| Crystal | System | Functional | Remark | Result |
|---|---|---|---|---|
| pristine RuAl (110) facet | N atom (bonded to 2 C and Ti; N-C 1.45 Å, N-Ti 1.99 Å) of intact adsorbed Ti(NMe2)4, coverage 1.00 per nm² | r2SCAN ΔSCF on r2SCAN+rVV10 geometries | its lab check passed, but had no case like this; the hole is probably overscreened in this small cell; a charge-transfer final state, so the main line may lie higher | E_B(N 1s) (E_F = 0, calibrated to one experimental line) 397.67 eV |
| β-Si₃N₄(0001) (6.0 NH₂/nm², 6.0 NH/nm²) | surface N atom (bonded to 2 H and Si, and to Si of the adsorbate; donating 2 H bonds to N; 0.1 Å below the adsorbate-free surface's top heavy atom) beside intact adsorbed Si2Cl6, coverage 0.67 per nm² | PBEsol ΔSCF on r2SCAN+rVV10 geometries | its lab check passed, but had no case like this | N 1s core-level binding energy (CLBE, from the surface's pre-adsorption vacuum level, aligned to one measured peak) 403.17 eV; N 1s CLS relative to the substrate component 2.62 eV |
| uncovered (111) face of iridium | N atom (bonded to H and 2 C, and to Ir of the surface) of intact adsorbed HNMe2, coverage 0.98 per nm² | r2SCAN ΔSCF on r2SCAN+rVV10 geometries | its lab check passed, but had no case like this | E_B(N 1s) (E_F = 0, calibrated to one experimental line) 399.91 eV |
| uncovered (111) face of rhodium | N atom (bonded to 2 C and Ta, and to Rh of the surface; one of 3 alike) of intact adsorbed Ta(NMe2)5, coverage 1.01 per nm² | PBEsol ΔSCF on r2SCAN+rVV10 geometries | its lab check passed, but had no case like this; at best metastable, as a reacted form is lower | E_B(N 1s) (E_F = 0, calibrated to one experimental line) 398.54 eV |